TASK gives interstitial Ga near the interface of amorphous Al2O3 on amorphous InGaZn4O7 (0.2 Å into the amorphous Al2O3 from interface 1, bonded to 4 O at charge +3, bonded to 3 O + 2 Zn at charge +1) (remark: one site in one model; shallow levels aren't counted; includes a wider rearrangement of the stack; the defect moves or rebonds away from this site; its depth differs with its charge) a stable charge with the Fermi level at the VBM of amorphous InGaZn4O7 of 3 e and a stable charge with the Fermi level at the CBM of amorphous InGaZn4O7 of 1 e. HSE06 hybrid DFT predicts that V_O with 2 N substituting for 2 adjacent O, near the amorphous HfO$_{2}$/amorphous InGaZn$_{4}$O$_{7}$ interface (d$_{int}$ = 0.6 Å (in a-InGaZn$_{4}$O$_{7}$, from interface #1)) (remark: one site in one model; shallow levels aren't counted; involves a charge at which two N have bonded as N2 or its anion; the defect moves or rebonds away from this site; includes a wider rearrangement of the stack; a more oxidized form may be more stable) has a stable charge with the Fermi level at the VBM of amorphous InGaZn4O7 of 6 e.